Computed values

According to rev-vdW-DF2//r²SCAN+rVV10, the reaction H* → H(g) (desorption of a radical) at a surface Si atom at a step's edge on step-and-terrace 4H-SiC(000-1) surface, H-covered, with a step height of one bilayer (2.62 nm² simulation cell) (remark: not checked against measurements) has an energy of desorption of 3.97 eV.